{"formula": "hydroxylated α-Al2O3(1-102), with 4.1 terminal OH and 4.1 bridging OH per nm², after adsorbing 4.9 HCl per nm²", "case": "surface area of 1.22 nm² per cell", "xc": "r2SCAN+rVV10", "remark": "from a provisional projection; the starting surface has a lower form", "average O-Al back-bond ICOHP before surface modification (bonds that stay intact, surface O that receives 1 added H) [eV]": -5.54, "average O-Al back-bond ICOHP after surface modification (unbroken bonds, surface O with 1 added H) [eV]": -4.06}